- (010)-oriented monoclinic HfO2 between two (001)-oriented TiN electrodes with O added at an areal density of 3.7 nm⁻², added Si atom (bonded to 1 O at 1.67 Å and 3 N at 1.76 to 1.84 Å; 0.4 Å outside the electrode's outer plane) at Si on Ti's site (0.4 Å outside the electrode's outer plane) in a stack: PBEsol ΔSCF on r²SCAN geometries (remark: atoms' shifts narrowly missed their lab check; one small model of the interface; the oxide's binding energies are probably too high) Fermi-level-referenced Si 2p binding energy (calibrated with one measured line) 101.46 eV
- amorphous In-Ga oxide (In:Ga = 3:1), O atom (bonded to 3 In and 1 Ga; 3.23 Å from the defect) at interstitial H (charge -1; as a hydroxyl; nearest metals In at 2.6 Å, In at 2.6 Å, In at 2.7 Å, Ga at 2.8 Å and Ga at 2.9 Å): LAK on r²SCAN geometries (remark: such values missed their lab check; a learned potential made the glass; it may ionize in a larger cell; metals trap two of the electrons, and in HSE06 such forms are almost never as stable as charge +1) ¹⁷O quadrupole coupling C_Q (eQV_zz/h) 3.55 MHz
- gas-phase dissociation Se(tBu)Cl → SeCl + tBu: B2GP-PLYP-D3(BJ)//ωB97X-D3(BJ) (remark: not checked against measurements) bond strength (BDE, 0 K) 2.53 eV
- gaseous RuF2Cl⁺, quintet, cation of: chlorodifluororuthenium: ωB97X-D3(BJ) (remark: a ground state's spin is unsure) Hirshfeld atomic charge of Ru 1.11 e, q_Hirshfeld per F atom -0.16 e, Hirshfeld atomic charge of Cl 0.20 e, Hirshfeld spin population ρ_spin(Ru) 2.92, spin population (Hirshfeld) of each fluorine atom 0.27, Hirshfeld spin population ρ_spin(Cl) 0.54
- a-SiO2 with an OH site density of 4.1 sites/nm², reaction C5H13O2Si* + H2 → C5H14O2Si + H* at a full inhibitor layer of trimethoxy(propyl)silane (bound by Si(nPr)(OMe)3 + H* → SiC5H13O2* + CH4O; 2.8 per nm²), 1.45 nm² cell: r²SCAN+rVV10 (remark: one patch of a glass that a learned potential made; the slab has a lower form) dTS(Si–H) of the bond formed in the reaction 1.66 Å, dTS(H–O) of the bond formed in the reaction 1.09 Å, H-H distance at the transition state, for a bond that the reaction breaks 1.19 Å, dTS(Si–O) of the bond cleaved in the reaction 1.91 Å, minimum possible magnitude of the transition state's imaginary frequency 919 cm^-1, zero-point correction to the TS energy referenced to the separated reactants 0.14 eV
- 4H-SiC, carbon on the silicon site next to a vacancy on the silicon sublattice, 4H polytype, charge -2, spin 1, on the hexagonal site of Si and the quasi-cubic site of Si, about C1 symmetry, nucleus: C with 3 Si at 1.82 to 1.83 Å, 3.42 Å from the atom with the most spin: DD-PBE0 on HSE06 geometries ¹³C Fermi contact term a 48.0 MHz, dipolar part of the ¹³C hyperfine interaction, (A∥ − A_iso)/2 23.3 MHz, N↑ − N↓ in the atom's Voronoi cell 0.529 electrons
- Mo (space group Im-3m, No. 229), titanium substitutional: PBEsol on r²SCAN geometries (remark: not checked against measurements) heat of solution of Ti from bulk titanium -0.92 eV
- the reaction CH2C(C)CH2* → CH2CC* + CH2* on Ru(10-11): harmonic transition-state theory on RPBE//rev-vdW-DF2 base-10 logarithm of the forward reaction rate constant in s⁻¹ at 200 °C 5.3, base-10 logarithm of the forward reaction rate constant in s⁻¹ at 300 °C 6.7, base-10 logarithm of the forward reaction rate constant in s⁻¹ at 400 °C 7.7, log10(k_rev/s⁻¹) at 300 °C, per site at unit coverages 5.4
- β-Si3N4 (space group P63/m), Ge on Si's site next to O on N's site, charge -1, on the N site with 3 Si at 1.73 Å, atom: Ge with 3 N at 1.95 to 2.01 Å, part of the defect: r²SCAN ΔSCF (remark: such values missed their lab check) ΔEB(Ge 2p) relative to Ge_Si (q = 0) -2.29 eV, Ge 2p BE shift due to initial-state effects, relative to the Ge-on-Si defect at q = 0 -2.20 eV, core-hole screening contribution to the Ge 2p binding-energy shift with respect to substitutional Ge_Si with charge 0 -0.09 eV
- amorphous SiO2 on amorphous InGaZnO4, O atom (bonded to 1 H at 1.01 Å, 1 Ga at 1.90 Å and 1 In at 2.17 Å; bonded to the added H; 6.8 Å into the amorphous InGaZnO4 from the interface) at an O vacancy with added H (charge +3; 6.3 Å into the amorphous InGaZnO4 from the interface) in a stack: HSE06 ΔSCF (remark: atoms' shifts narrowly missed their lab check; one small model of the interface; includes a wider rearrangement of the stack; atoms move off their sites; the passivant doesn't stay bonded at the defect) O 1s CLS vs. the same atom with the defect absent 2.74 eV
- 180° domain wall on (010) in polar orthorhombic (Pca21) ZrO2, with the tetragonal pattern kept and the polar layers shifted by half a cell, at -3% biaxial strain across the polar axis: DFT-r2SCAN (remark: not checked against measurements) domain wall energy density 322.8 mJ/m², coherent domain-wall motion barrier per step, with O kept in its cation tetrahedron 24.1 mJ/m², change of P across the DW, with O remaining inside its cation tetrahedron 125.6 μC/cm2
- reaction of the F⁻ anion with the silicon nitride model compound Si(NHSiH3)2(NH2)-NH2 to break the Si–N bond under aqueous conditions, 3 further explicit waters, etchant at 1 mol/L, associative path: LC-ωPBE-D3(BJ)/SMD//B3LYP-D4 (remark: this method missed its lab check) Gibbs free energy of association of the separated reactants into the reactant complex at 25 °C 27.1 kJ/mol, activation free energy from the separated reactants to the first transition state (Si–F bond formation) at 25 °C 60.2 kJ/mol, free-energy difference at 25 °C (first intermediate, an adduct, minus separated reactants) 53.0 kJ/mol, free energy of intermediate 2 (an adduct) with respect to the isolated reactants at 25 °C 38.7 kJ/mol, Gibbs free energy of TS3 (Si-N bond cleavage) relative to the separated reactants at 25 °C 69.4 kJ/mol, ΔG(separated reactants → product complex) at 25 °C 8.1 kJ/mol